reaction MoO(EtCp)* → MoO* + (EtCp)* on Mo(110)
functional: r²SCAN+rVV10//rev-vdW-DF2
remark: this method puts whole depositions too far uphill
ΔE_rxn (species adsorbed separately): 0.46 eV

methylated amorphous SiO2 with 2.8 × 10¹⁴ Si-CH3/cm² and 1.4 × 10¹⁴ OH/cm² (SiOCH model), reaction O-H* + BuCN → O-(BuCN·H)* (BuCN = pentanenitrile), supercell area of 1.45 nm²
functional: r²SCAN+rVV10
remark: not checked against measurements; one patch of a glass that a learned potential made; the slab may have a lower form
reaction energy from the separated reactants to the adsorbed products, with the surface annealed: -0.76 eV

β-Si3N4(0001) surface with 6.0 NH2 groups and 6.0 NH groups per nm², etch step (*N)2(*NH)Zr(NH2) + HF(g) → (*N)2(*NH)ZrF + NH3(g) (HF replacing NH2; Zr in place of the reacting Si atom; the site also has a dative bond to *NH), in-plane cell area of 1.50 nm²
functional: RPBE//r²SCAN+rVV10
remark: not checked against measurements
ΔE (separated reactants → separated products): -1.52 eV
reaction energy before product desorption (relative to isolated reactants): -1.58 eV
desorption energy of the gas-phase product: 0.06 eV

amorphous Al2O3 with 7.2 OH/nm², reaction OH* + iPrOH → OiPr* + H2O (iPrOH = isopropanol), supercell area of 1.11 nm²
functional: ωB97M-V//r²SCAN+rVV10
remark: not checked against measurements; one patch of a glass that a learned potential made; the slab has a lower form
final-state energy with products adsorbed, relative to reactants at infinite separation: -0.69 eV
ΔE_rxn (separated reactants → separated products): -0.14 eV
desorption energy of the gaseous by-product: 0.55 eV